- an adlayer of MoO2 on Mo(321), 1.11 nm² cell: rev-vdW-DF2 (remark: not checked against measurements; lies above a mixture of thinner and denser layers in rev-vdW-DF2) mean adsorption energy per adsorbate at 6.3 per nm² (negative values mean binding) -7.04 eV
- individual Os atom on the (110) surface of W: r2SCAN+rVV10 nearest-neighbour distance to W at the saddle point for the most facile hop 2.35 Å, adatom height at the transition state of the easiest hop, relative to the clean surface's outermost atom 1.84 Å, Bader charge at the transition state for the most favourable hop -0.76 e, Hirshfeld spin moment (absolute value) of the diffusing adatom at the top of the lowest hopping barrier 0.00 μ_B
- a free-standing (101) film of 6 cation layers cut from tetragonal (P42/nmc) Hf0.5Zr0.5O2, indexed on a 3.6 × 3.6 × 5.2 Å cell, Hf and Zr in alternate planes, bare, doped with 2 Nd for Hf and 1 O vacancy per 45 Å² cell, dopants in the middle layers: r2SCAN+rVV10 (remark: not checked against measurements; includes the doped film's leaving its phase; the k-mesh can miss a band edge; 4f levels left out) depth of the valence band maximum below the higher of the two surface vacuum levels 6.95 eV, IE (lower-E_vac face) 6.51 eV, electron affinity of the surface with the higher vacuum level 2.85 eV, electron affinity (E_vac − EC), lower-E_vac surface 2.41 eV, computed bandgap (counting any surface states) 4.10 eV
- (-111)-oriented monoclinic HfO2 after surface hydroxylation (2.3 × 10¹⁴ terminal and 2.3 × 10¹⁴ bridging OH groups/cm²), surface Hf atom (bonded to 6 O, and to Cl of the adsorbate; 1.5 Å below the adsorbate-free surface's top heavy atom) beside intact adsorbed SiCl2, θ = 0.76 nm⁻²: r2SCAN on r2SCAN+rVV10 geometries (remark: at best metastable, as a reacted form is lower) ground-state q_Bader(Hf) 2.66 e
- bare surface of noncrystalline Al2O3, etch step *OH + *OH → *O + H2O(g) (H2O forming from OH and a neighbouring OH; once the site has reacted with 2 HF), at a site with one O that starts bonded to H at 0.97, Al at 1.86 and Al at 1.87 Å, whose 0.97 Å bond breaks, 1.11 nm² cell: r2SCAN+rVV10 (remark: one patch of a glass that a learned potential made; the initial surface may have a lower form) ZPVE correction to the barrier height 0.00 eV, ZPE correction to ΔE to the separated products -0.09 eV
- La on Si's site with added H near the interface of nitrided SiO2 on the polar faces of 4H-SiC, 4H-SiC (0001) Si-face/SiO2 after nitridation, interface 1, 2.9 Å into the 4H-SiC: HSE06 hybrid DFT (remark: one site in one model; this method missed its lab check) isotropic hyperfine coupling constant A_iso of the 29Si nucleus with the most spin density, charge state -1 -654.7 MHz
- rhombohedral LN in #161, Cd_Nb: HSE06 hybrid DFT nearest-neighbor Cd-O distance (charge state +3) 2.12 Å, displacement of Cd from the lattice site in charge state +3 0.42 Å, nearest-neighbor Cd-O distance (charge state +2) 2.12 Å, displacement of Cd from the lattice site in charge state +2 0.39 Å, nearest-neighbor Cd-O distance (charge state +1) 2.13 Å, displacement of Cd from the lattice site in charge state +1 0.30 Å
- WSi2 (tungsten disilicide) in #139, Nb solute, element-rich limits at μi = μi(pure element) or where a vacancy formation energy reaches zero, other compounds neglected: optB86b-vdW on r2SCAN geometries (remark: not checked against measurements; may not be converged with the cell's size; this route is in doubt) W-rich equilibrium activation enthalpy of interstitial diffusion, with its most stable site as the zero of energy 9.67 eV, Si-rich equilibrium activation enthalpy of interstitial diffusion, with its most stable site as the zero of energy 10.59 eV